First-principles data

formula; symmetry; method; result
MnNi12Ga3; P4/mmm, no. 123; DFT (r2SCAN); m(Mn) 3.54 μB
TiFe4In; F-43m, no. 216; DFT (r2SCAN); "m(Ti) -1.31 μB; m(Fe) 2.49 μB; m(In) -0.09 μB"
VMnCoGa; P-43m, no. 215; DFT (r2SCAN); m(V) -1.16 μB
Na4La3CeSe8; R-3m, no. 166; r2SCAN+rVV10; m(Ce) 1.01 μB
LaScSi; I4/mmm, no. 139; DFT (r2SCAN); "m(La) 0.25 μB; m(Sc) 0.22 μB; m(Si) -0.05 μB"
Hf3RuIr2; Cmmm, no. 65; DFT (r2SCAN); m(Ru) 0.39 μB
ScZrFeCu; F-43m, no. 216; DFT (r2SCAN); "m(Sc) -0.27 μB; m(Zr) -0.39 μB; m(Fe) 1.76 μB; m(Cu) -0.06 μB"
SrCaNi2As2; P-3m1, no. 164; DFT (r2SCAN); m(Ni) 0.16 μB
NaEuP3O9; P-1, no. 2; DFT (r2SCAN); m(Eu) 6.76 μB
Rb2NaCeCl6; Fm-3m; r2SCAN+U; m(Ce) 0.99 μB
Ba4AgIn; C2/c, no. 15; DFT (r2SCAN); "m(Ag) -0.06 μB; m(In) 0.04 μB"
Zr2V3Mo; R-3m, no. 166; DFT (r2SCAN); m(Mo) -0.04 μB